According to rev-vdW-DF2, an ordered monolayer of the sulfonic acid C6H6O3S (R-SO3H → RSO3* + ½ H2, R = phenyl) on bare W(110) substrate (remark: this kind of calculation missed its lab check) has a packing density with the lowest energy per molecule (out of 3.54, 4.04 and 4.72) of 4.72 molecules/nm². According to BEEF-vdW on rev-vdW-DF2 geometries, an ordered monolayer of the sulfonic acid C12H26O3S (R-SO3H → RSO3* + H*, R = dodecyl, H* on a surface anion) on bare (0001) surface of α-Al2O3 (remark: this kind of calculation missed its lab check) has a packing density with the lowest energy per molecule (out of 2.56, 3.41 and 5.11) of 3.41 molecules/nm². At the BEEF-vdW on rev-vdW-DF2 geometries level, an ordered monolayer of the phosphonic acid C2H7O3P (R-PO(OH)2 → RPO3H* + H*, R = ethyl, H* on a surface anion) on clean (001) surface of monoclinic WO3 (remark: this kind of calculation missed its lab check; at one density or more, protons moved, so the layer isn't quite the equation's product) shows a packing density with the lowest energy per molecule (out of 1.84 and 3.69) of 1.84 molecules/nm². According to r²SCAN+rVV10 on rev-vdW-DF2 geometries, an ordered monolayer of the thiol C6H5F9S (R-SH → RS* + H*, R = 1H,1H,2H,2H-perfluorohexyl, H* on a surface anion) on clean (-111) surface of monoclinic HfO2 (remark: this kind of calculation missed its lab check; at one density or more, protons moved, so the layer isn't quite the equation's product) has a packing density with the lowest energy per molecule (out of 2.29 and 3.44) of 2.29 molecules/nm². According to r²SCAN+rVV10 on rev-vdW-DF2 geometries, an ordered monolayer of the thiol C10H5F17S (R-SH → RS* + ½ H2, R = 1H,1H,2H,2H-perfluorodecyl) on bare Au(111) substrate (remark: this kind of calculation missed its lab check; without the metal adatoms that real thiolates bind; without the herringbone reconstruction) has a packing density with the lowest energy per molecule (out of 2.29, 2.75 and 3.43) of 2.29 molecules/nm². At the r²SCAN+rVV10 on rev-vdW-DF2 geometries level, an ordered monolayer of the phosphonic acid C6H7O3P (R-PO(OH)2 → RPO3* + H2, R = phenyl) on bare Cu(111) (remark: this kind of calculation missed its lab check; at one density or more, includes a rearrangement of the surface; at one density or more, without spin, though the layer may be magnetic) shows a packing density with the lowest energy per molecule (out of 3.64, 4.55 and 5.21) of 4.55 molecules/nm². At the BEEF-vdW on rev-vdW-DF2 geometries level, an ordered monolayer of the sulfonic acid C18H38O3S (R-SO3H → RSO3* + ½ H2, R = octadecyl) on bare Mo(110) (remark: this kind of calculation missed its lab check) shows a packing density with the lowest energy per molecule (out of 3.58, 4.09 and 4.77) of 3.58 molecules/nm². According to optB88-vdW on rev-vdW-DF2 geometries, an ordered monolayer of the phosphonic acid C6H2F5O3P (R-PO(OH)2 → RPO3H* + H*, R = pentafluorophenyl, H* on a surface anion) on clean Cu2O(111) surface (remark: this kind of calculation missed its lab check; a non-stoichiometric surface may be more stable; at one density or more, includes a rearrangement of the surface; at one density or more, a proton has passed between the heads, so the equation gives their average form) has a packing density with the lowest energy per molecule (out of 2.15 and 3.23) of 3.23 molecules/nm². According to rev-vdW-DF2, an ordered monolayer of the alcohol C12H26O (R-OH → RO* + H*, R = dodecyl, H* on a surface anion) on clean (-111) surface of monoclinic ZrO2 (remark: this kind of calculation missed its lab check; at one density or more, protons moved, so the layer isn't quite the equation's product) has a packing density with the lowest energy per molecule (out of 2.25 and 4.51) of 2.25 molecules/nm². According to r²SCAN+rVV10 on rev-vdW-DF2 geometries, an ordered monolayer of the amine C4H11N (R-NH2 → RNH2*, R = butyl) on bare anatase TiO2(101) (remark: this kind of calculation missed its lab check) has a packing density with the lowest energy per molecule (out of 2.58, 3.45 and 5.17) of 2.58 molecules/nm². At the optB88-vdW on rev-vdW-DF2 geometries level, an ordered monolayer of the alcohol C4H10O (R-OH → RO* + ½ H2, R = butyl) on bare Ru(0001) (remark: this kind of calculation missed its lab check) shows a packing density with the lowest energy per molecule (out of 3.97, 4.54 and 5.29) of 3.97 molecules/nm². According to optB88-vdW on rev-vdW-DF2 geometries, an ordered monolayer of the silanetriol C2H8O3Si (O-H* + R-Si(OH)3 → O-Si(OH)2R* + H2O, R = ethyl) on α-cristobalite SiO2(101) surface with 4.9 single silanol groups per nm² (remark: this kind of calculation missed its lab check; the silanes aren't cross-linked) has a packing density with the lowest energy per molecule (out of 2.45 and 4.9) of 2.45 molecules/nm². At the rev-vdW-DF2 level, an ordered monolayer of the silanetriol C12H12O3Si (O-H* + R-Si(OH)3 → O-Si(OH)2R* + H2O, R = biphenyl-4-yl) on β-Si3N4(0001) with 6.0 OH and 6.0 NH per nm² (remark: this kind of calculation missed its lab check; the silanes aren't cross-linked) shows a packing density with the lowest energy per molecule (out of 2 and 4) of 2.00 molecules/nm². According to rev-vdW-DF2, an ordered monolayer of the thiol C12H26S (R-SH → RS* + H*, R = dodecyl, H* on a surface anion) on clean AlN(10-10) surface (remark: this kind of calculation missed its lab check) has a packing density with the lowest energy per molecule (out of 2.59, 3.24 and 4.32) of 3.24 molecules/nm². At the r²SCAN+rVV10 on rev-vdW-DF2 geometries level, an ordered monolayer of the alkyne C10H18 (Si-H* + R-C≡CH → Si-CH=CHR*, R = octyl) on Si(111), with one H on each top Si atom (remark: this kind of calculation missed its lab check) shows a packing density with the lowest energy per molecule (out of 3.13, 3.91 and 5.21) of 3.91 molecules/nm². According to r²SCAN+rVV10 on rev-vdW-DF2 geometries, an ordered monolayer of the thiol C12H10S (R-SH → RS* + ½ H2, R = biphenyl-4-yl) on bare Ag(111) substrate (remark: this kind of calculation missed its lab check; without the metal adatoms that real thiolates bind) has a packing density with the lowest energy per molecule (out of 3.47, 3.97 and 4.63) of 3.47 molecules/nm². At the r²SCAN+rVV10 on rev-vdW-DF2 geometries level, an ordered monolayer of the amine C6H7N (R-NH2 → RNH2*, R = phenyl) on bare Co(0001) substrate (remark: this kind of calculation missed its lab check) shows a packing density with the lowest energy per molecule (out of 3.17, 3.81 and 4.76) of 3.17 molecules/nm².